We ran harmonic transition-state theory on r²SCAN+rVV10//rev-vdW-DF2 on the reaction I2* → 2 I* on Si-terminated MnP-type RhSi(011) (axes b < a < c) precovered with 8.8 Cl per nm² (1.58 nm² cell) (remark: the same calculation in rev-vdW-DF2 missed its lab check on clean surfaces' barriers; the saddle has no imaginary mode on a rigid slab) and found that its base-10 logarithm of the forward reaction rate constant in s⁻¹ at 200 °C is 6.1, its base-10 logarithm of the forward reaction rate constant in s⁻¹ at 300 °C is 7.2, its base-10 logarithm of the forward reaction rate constant in s⁻¹ at 400 °C is 7.9 and its base-10 logarithm of the per-site reverse rate constant in s⁻¹ at 300 °C and unit coverages is -4.8.
When the reaction Ru(acac)2(CO)2* + H* → Ru(acac)(CO)2* + Hacac* on Ru(10-15) (Hacac: acetylacetone (enol), acac: acetylacetonate) is calculated with harmonic transition-state theory on optB88-vdW//rev-vdW-DF2 (remark: the same calculation in rev-vdW-DF2 missed its lab check on barriers; a lower path, on which other bonds change too, may exist; the barrier may be far too high, as the path may not begin at the reactant's lowest pose; only an estimate, as no saddle converged), the 200 °C forward rate constant per site at unit coverages, log10(k/s⁻¹) is 6.2, the 300 °C forward rate constant per site at unit coverages, log10(k/s⁻¹) is 7.7 and the 400 °C forward rate constant per site at unit coverages, log10(k/s⁻¹) is 8.8.